Q: What does DFT (PBEsol) give for Co substituting for Pt (site 1 of 3) in Sr2Pt4Ga3As in C222 (1 in 12) (remark: doubtful: the cells may differ in a second way, such as a distortion that only some of them made, so their differences needn't come from the stated change)?
A: The density of states within about 0.4 eV of the Fermi energy is 0.442 states/eV per atom.

Task: estimate the vdW-DF result for a neutral Rh vacancy in RhAg2In in P4/mmm (32-atom cell).
Answer: density of states within about 0.4 eV of the Fermi energy 0.321 states/eV per atom

Q: What does DFT (PBEsol) give for Fe13InGa2 intermetallic in Amm2, No. 38?
A: The density of states within about 0.4 eV of the Fermi energy is 0.858 states/eV per atom, the spin polarisation near the Fermi level is -21.35 %, the maximum local spin moment is 2.429 μB and the energy of mixing ΔE_mix (reference states: Fe13Ga3 and Fe13In3, both in space group Amm2) is 17.04 meV atom⁻¹.

Q: What does HISS give for barium platinum antimonide (Ba6PtSb2) in P31m, No. 157?
A: The density of states within about 0.4 eV of the Fermi energy is 0.706 states/eV per atom.

Q: What does hybrid DFT (HSE06) give for the Y_Au defect in A15 Ta3Au (1 in 8)?
A: The density of states within about 0.4 eV of the Fermi energy is 0.830 states/eV per atom.

Task: estimate the DFT (LDA) result for B2 VRu in Pm-3m.
Answer: density of states within about 0.4 eV of the Fermi energy 1.586 states/eV per atom

Q: What does r2SCAN+rVV10 give for the Li_Cu defect (site 1 of 4) in PdAu2Cu4Sn5 intermetallic in P3m1, No. 156 (1 in 12)?
A: The density of states within about 0.4 eV of the Fermi energy is 0.383 states/eV per atom.

Task: estimate the OFR2 result for a neutral Cu-on-Pd antisite (8-fold site) in Pd3AgCu2 in P4/mmm (24-atom cell).
Answer: density of states within about 0.4 eV of the Fermi energy 0.792 states/eV per atom

Q: What does DFT (LDA) give for zirconium gallium carbide (Zr2GaC) in R-3m, No. 166?
A: The density of states within about 0.4 eV of the Fermi energy is 0.399 states/eV per atom.

Task: estimate the hybrid DFT (HSE06) result for the Mg_Ge defect in A15-type V3Ge (1 in 8).
Answer: density of states within about 0.4 eV of the Fermi energy 0.780 states/eV per atom

Task: estimate the HISS result for a neutral Au interstitial in Zr4AuGa in P4/mcc (24-atom cell).
Answer: density of states within about 0.4 eV of the Fermi energy 0.743 states/eV per atom

Q: What does DFT (PBEsol) give for the neutral V_Nb defect in niobium copper selenide (NbCuSe2) in P63mc, No. 186 (32-atom cell)?
A: The density of states within about 0.4 eV of the Fermi energy is 0.298 states/eV per atom.

Task: estimate the hybrid DFT (HSE06) result for the Sn_V defect in titanium vanadium molybdenum nitride (TiVMo2N4) in P3m1, No. 156 (1 in 4) (remark: doubtful: the cells may differ in a second way, such as a distortion that only some of them made, so their differences needn't come from the stated change).
Answer: density of states within about 0.4 eV of the Fermi energy 0.291 states/eV per atom

Task: estimate the HSE06+D3(BJ) result for Te substituting for Se (site 1 of 3) in Nb2W2S5Se3 in Pm (1 in 6) (remark: doubtful: the cell isn't fully relaxed).
Answer: density of states within about 0.4 eV of the Fermi energy 0.302 states/eV per atom

Q: What does DFT (r2SCAN) give for Cu3AsSe4 in I-42m?
A: The density of states within about 0.4 eV of the Fermi energy is 0.346 states/eV per atom.

Task: estimate the hybrid DFT (HSE06) result for Sr substituting for Ce in Mg2CeSi2 in P4/mmm (25% Sr).
Answer: density of states within about 0.4 eV of the Fermi energy 0.258 states/eV per atom, spin polarisation near the Fermi level -1.86 %, net magnetic moment of the simulation cell (spin only) 2.938 μB and maximum local spin moment 0.992 μB

Q: What does hybrid DFT (HSE06) give for a neutral As vacancy in Nb5B2As in Fmmm (32-atom cell)?
A: The density of states within about 0.4 eV of the Fermi energy is 0.326 states/eV per atom.

Task: estimate the DFT (PBEsol) result for the neutral He_i defect in Ag9In2Ga intermetallic in P4/mmm, No. 123 (24-atom cell).
Answer: density of states within about 0.4 eV of the Fermi energy 0.289 states/eV per atom

Q: What does DFT (PBEsol) give for Sr4Pt3P in Pmm2?
A: The density of states within about 0.4 eV of the Fermi energy is 0.350 states/eV per atom.

Task: estimate the rMS-RPBEl result for TaPd6Al intermetallic in P4/mmm, No. 123.
Answer: density of states within about 0.4 eV of the Fermi energy 0.208 states/eV per atom

Q: What does hybrid DFT (HSE06) give for ordered CoAs0.25Sb0.75 in Pmm2, No. 25?
A: The density of states within about 0.4 eV of the Fermi energy is 0.475 states/eV per atom.

Task: estimate the DFT (LDA) result for Mo substituting for V (site 2 of 2) in ZrV2 in P63/mmc (1 in 24).
Answer: density of states within about 0.4 eV of the Fermi energy 1.559 states/eV per atom

Task: estimate the AM05 result for Ti6PtAu in Pm-3.
Answer: density of states within about 0.4 eV of the Fermi energy 1.192 states/eV per atom

Task: estimate the EV93 result for ScPdNi2 intermetallic in P4/mmm, No. 123.
Answer: density of states within about 0.4 eV of the Fermi energy 0.832 states/eV per atom and maximum local spin moment 0.275 μB

Q: What does hybrid DFT (HSE06) give for Pd substituting for Co in Co2ZrSi2 in I4/mmm (1 in 10)?
A: The density of states within about 0.4 eV of the Fermi energy is 0.306 states/eV per atom.

Q: What does DFT (r2SCAN) give for the Sn_Ge defect in LaPd2GeSb in Cmme, No. 67 (1 in 6)?
A: The density of states within about 0.4 eV of the Fermi energy is 0.414 states/eV per atom.

Task: estimate the r2SCAN+D3(BJ)-ATM+SOC result for the neutral Pd_i defect in Ir2PdZn4 intermetallic in I4/mmm, No. 139 (28-atom cell).
Answer: density of states within about 0.4 eV of the Fermi energy 0.273 states/eV per atom

Q: What does DFT (PBEsol) give for a vanadium-on-palladium substitution in δ-Pd2Al3 in P-3m1, No. 164 (1 in 18)?
A: The density of states within about 0.4 eV of the Fermi energy is 0.304 states/eV per atom, the spin polarisation near the Fermi level is 1.97 %, the net magnetic moment of the simulation cell (spin only) is 2.565 μB and the maximum local spin moment is 1.848 μB.

Q: What does DFT (PBEsol) give for the neutral V_Sr defect in SrPdIn intermetallic in P-6m2, No. 187 (36-atom cell)?
A: The density of states within about 0.4 eV of the Fermi energy is 0.623 states/eV per atom.

Q: What does DFT (PBEsol) give for the neutral Y_i defect in Mg3Y3PdCuGa in P3, No. 143 (27-atom cell)?
A: The density of states within about 0.4 eV of the Fermi energy is 0.661 states/eV per atom.

Task: estimate the DFT (PBEsol) result for RbEuSe2 in R-3m.
Answer: density of states within about 0.4 eV of the Fermi energy 1.388 states/eV per atom, spin polarisation near the Fermi level 92.42 % and maximum local spin moment 6.266 μB

Task: estimate the rev-vdW-DF2 result for TiRu4Al3 intermetallic in I4/mmm, No. 139.
Answer: density of states within about 0.4 eV of the Fermi energy 0.686 states/eV per atom